Computed values

A (112̄0)-cut slab of TiAuAl (thickness of about 11 Å, with substitution of the outermost Al by Sn) was studied in DFT (r2SCAN) (remark: doubtful), where its WF equals 4.46 eV. A Fe dopant on an Ir site (site 2 of 2) in RuIr₃ (I4/mmm, #139) (1 of 24 replaced) was studied in DFT (r2SCAN), where its a equals 3.822 angstrom, its c-axis length equals 7.649 angstrom, its ⟨d⟩ from the doped site to its 12 NNs equals 2.700 angstrom and its ΔV_atom/V_atom equals -0.317 %. Within r2SCAN+rVV10+SOC, LaIrPdAs₂ (P4/nmm, #129) is found to have a density of states within about 0.4 eV of the Fermi energy of 0.423 states/eV per atom. Within hybrid DFT (HSE06), Cd₂SnGeAs₄ (I4̄2m, #121) (remark: doubtful: it includes the strain energy of another functional's geometry) is found to have an enthalpy of formation of -0.14 eV/atom. Within MS0, a (112̄0) slab of GaBNP (P3m1, #156) (9.5 Å thin film) is found to have an E_vac − E_CBM of 3.72 eV. A neutral Pd vacancy in UPdSb2 (P4/nmm) (32-atom cell, from the pure elements) was studied in rVV10 (remark: doubtful: it includes the strain energy of another functional's geometry), where its energy of formation equals 0.59 eV. A (110) slab of HfTiCu (P4/nmm, #129) (10.8 Å thin film) was studied in r2SCAN+rVV10, where its surface formation energy equals 2.33 J/m2. The (100) surface of MgMnBi2S4Br2 (C2/m) (12.5 Å film) was studied in HISS (remark: not the ground state), where its E_vac − E_CBM equals 3.76 eV. Within PET-MAD-S 1.6 (machine-learned potential), HfZr₅In₈ (Cmmm, #65) is found to have a volume of 23.5 Å3/atom. Measurements on MgTe (P63mc) find a band gap of 3.49 eV (β, wurtzite, direct). wurtzite magnesium telluride was studied in DD-r2SCANH, where its calculated largest energy gap near the Fermi level equals 4.162 eV and its calculated electronic gap between occupied and empty levels equals 4.162 eV. A S dopant on a B site (site 4 of 4) in TiNb₃B₄ (Pmm2, #25) (1 of 16 replaced) was studied in r2SCAN+SOC (remark: doubtful: it includes the strain energy of another functional's geometry), where its substitution energy E_sub equals 0.56 eV. Within hybrid DFT (HSE06), a (0001) slab of MnPt₃Sb₈ (R3̄, #148) (11.1 Å thin film) (remark: not the ground state) is found to have a WF of 4.62 eV. Within optB86b-vdW, Ba2CuGa3Ge4 (P-4m2) (remark: doubtful: it includes the strain energy of another functional's geometry) is found to have an enthalpy of formation of -0.42 eV/atom. Within PBEsol+D3, CuHg₂InSe₄ (Cm, #8) (remark: doubtful: it includes the strain energy of another functional's geometry) is found to have an enthalpy of formation of -0.26 eV/atom. A neutral Al vacancy in Nb2NiAl3 (P63/mmc) (36-atom cell) was studied in DFT-PBEsol, where its density of states within about 0.4 eV of the Fermi energy equals 0.612 states/eV per atom. Cd substituting for Al (next to 6 Al and 8 Ni) in PtNi2CuAl4 (P4mm) (1 in 16) was studied in DFT (r2SCAN), where its substitution energy E_sub equals 1.61 eV.